DFT results

Cs2Mo3O10 (space group C2/c); r2SCAN; Cs 5p electron count per atom (filled states) 6.0; band center ε_5p − E_VBM of occupied Cs states -5.45 eV; Mo 4d electron count per atom (filled states) 3.4; band center ε_4d − E_VBM of occupied Mo states -3.50 eV; O 2p electron count per atom (filled states) 4.7; band center ε_2p − E_VBM of occupied O states -1.83 eV
Sn2MgTe3 (space group Fddd); r2SCAN+rVV10; Sn 5s electron count per atom (filled states) 1.9; band center ε_5s − E_VBM of occupied Sn states -6.23 eV; Sn 5p electron count per atom (filled states) 1.9; Te 5s electron count per atom (filled states) 1.8; band center ε_5s − E_VBM of occupied Te states -11.46 eV; Te 5p electron count per atom (filled states) 4.6
NbBa2N3 (space group C2/c); r2SCAN; Ba 5p electron count per atom (filled states) 5.9; band center ε_5p − E_VBM of occupied Ba states -11.94 eV; Nb 4d electron count per atom (filled states) 3.3; band center ε_4d − E_VBM of occupied Nb states -2.51 eV; N 2p electron count per atom (filled states) 4.4; band center ε_2p − E_VBM of occupied N states -1.44 eV
Al2IrTi3N (space group Fd-3m); r2SCAN; N 2p electron count per atom (filled states) 4.1; centre of gravity of the occupied N 2p states with respect to the Fermi energy -4.92 eV
FeCoAs6 (space group C2/m); r2SCAN; As 4p electron count per atom (filled states) 3.4; centre of gravity of the occupied As 4p states with respect to the Fermi energy -3.49 eV
CdCe6Si2S14 (space group P3); r2SCAN; Ce 5d electron count per atom (filled states) 1.7; Ce 4f electron count per atom (filled states) 1.2; band center ε_4f − E_VBM of occupied Ce states -0.29 eV; Cd 4d electron count per atom (filled states) 10; band center ε_4d − E_VBM of occupied Cd states -8.92 eV; Si 3p electron count per atom (filled states) 2.1
Bi3LaS6 (space group P21/m); r2SCAN+rVV10; La 5d electron count per atom (filled states) 1.8; La 4f electron count per atom (filled states) 0.2; band center ε_4f − E_VBM of occupied La states -1.56 eV; Bi 6s electron count per atom (filled states) 1.9; band center ε_6s − E_VBM of occupied Bi states -9.97 eV; Bi 6p electron count per atom (filled states) 2.2
TiCu3O4 (space group P2/m); r2SCAN+U; Cu 3d electron count per atom (filled states) 9.5; band center ε_3d − E_VBM of occupied Cu states -1.84 eV; Ti 3d electron count per atom (filled states) 1.9; band center ε_3d − E_VBM of occupied Ti states -5.01 eV; O 2p electron count per atom (filled states) 5.1; band center ε_2p − E_VBM of occupied O states -4.65 eV
Ra2Cu2Cm2Ti2O11 (space group P4/mmm); r2SCAN+U; Cu 3d electron count per atom (filled states) 9.2; band center ε_3d − E_VBM of occupied Cu states -4.38 eV; Cm 6d PDOS per atom integrated over occupied states 1.1; ε_6d − E_VBM (Cm, occupied states) -3.82 eV; Cm 5f PDOS per atom integrated over occupied states 7.1; ε_5f − E_VBM (Cm, occupied states) -1.79 eV
LuTlTe2 (space group R-3m); r2SCAN+rVV10; Te 5s electron count per atom (filled states) 1.7; band center ε_5s − E_VBM of occupied Te states -11.50 eV; Te 5p electron count per atom (filled states) 4.5; band center ε_5p − E_VBM of occupied Te states -2.96 eV
Zn8Fe4La (space group I4/mmm); r2SCAN; Zn 3d electron count per atom (filled states) 10; centre of gravity of the occupied Zn 3d states with respect to the Fermi energy -7.43 eV
Zn2IrHf3 (space group P-3m1); r2SCAN; Hf 5d electron count per atom (filled states) 3.3; centre of gravity of the occupied Hf 5d states with respect to the Fermi energy -2.83 eV; Ir 5d electron count per atom (filled states) 7.9; centre of gravity of the occupied Ir 5d states with respect to the Fermi energy -3.78 eV; Zn 3d electron count per atom (filled states) 9.9; centre of gravity of the occupied Zn 3d states with respect to the Fermi energy -7.97 eV
FeCuIO6 (space group Pc); r2SCAN; O 2p electron count per atom (filled states) 4.9; band center ε_2p − E_VBM of occupied O states -3.91 eV
GaHf4C3 (space group P63/mmc); r2SCAN; Hf 5d electron count per atom (filled states) 2.8; Ga 4s electron count per atom (filled states) 1.2; centre of gravity of the occupied Ga 4s states with respect to the Fermi energy -5.93 eV; Ga 4p electron count per atom (filled states) 2.2; centre of gravity of the occupied Ga 4p states with respect to the Fermi energy -2.16 eV; C 2p electron count per atom (filled states) 3.3
PdSc2Si3 (space group P6/mmm); r2SCAN; Sc 3d electron count per atom (filled states) 1.9; centre of gravity of the occupied Sc 3d states with respect to the Fermi energy -2.34 eV; Pd 4d electron count per atom (filled states) 9.3; centre of gravity of the occupied Pd 4d states with respect to the Fermi energy -4.39 eV; Si 3p electron count per atom (filled states) 3.1; centre of gravity of the occupied Si 3p states with respect to the Fermi energy -4.03 eV
MgYLa2O (space group P4/mmm); r2SCAN+rVV10; La 5d electron count per atom (filled states) 2.4; centre of gravity of the occupied La 5d states with respect to the Fermi energy -1.21 eV; La 4f electron count per atom (filled states) 0.1; centre of gravity of the occupied La 4f states with respect to the Fermi energy -1.94 eV; Y 4d electron count per atom (filled states) 1.8; centre of gravity of the occupied Y 4d states with respect to the Fermi energy -1.45 eV